First-principles data

D0a TiCu3 by r²SCAN => density 7.86 g/cm³, energy above competing phases 7 meV/atom, cohesive energy 4.19 eV/atom, states at Fermi level 0.64 per eV per atom